First-principles data

With r2SCAN + Boltzmann transport with a constant mean free path, we obtain for BaRhIn₂ (space group Cmcm) (r²SCAN meta-GGA geometry, axes labelled b, c, a from longest to shortest) (remark: this method missed its lab check; the bands' parts of the mean Hall coefficient nearly cancel, so unequal scattering could change even its sign) an apparent carrier density from the size of the mean Hall coefficient at 295 K of 12.8 ×10²² cm⁻³ and a Hall mobility at 295 K per nm of mean free path of 0.240 cm²/(V s).

With HSE06 + Boltzmann transport with a constant mean free path, we obtain for NaMo₆Se₈ (space group R3̄) (structure optimized with r2SCAN) (remark: the same calculation in r2SCAN missed its lab check) an apparent carrier density from the size of the mean Hall coefficient at 295 K of 0.407 ×10²² cm⁻³ and a Hall mobility at 295 K per nm of mean free path of 3.07 cm²/(V s).

Calculations on BaPd2Sb2 (space group P4/nmm) (r2SCAN structure) with HSE06 + Boltzmann transport with a constant mean free path (remark: the same calculation in r2SCAN missed its lab check; so anisotropic that a polycrystal's value can lie far from the mean) yield an apparent carrier density from the size of the mean Hall coefficient at 295 K of 18.2 ×10²² cm⁻³ and a Hall mobility at 295 K per nm of mean free path of 0.197 cm²/(V s).

With HSE06 + Boltzmann transport with a constant mean free path, we obtain for ScRu₆P₄ (space group P6̄m2) (structure optimized with r2SCAN) (remark: the same calculation in r2SCAN missed its lab check; so anisotropic that a polycrystal's value can lie far from the mean) an apparent carrier density from the size of the mean Hall coefficient at 295 K of 12.1 ×10²² cm⁻³ and a Hall mobility at 295 K per nm of mean free path of 0.250 cm²/(V s).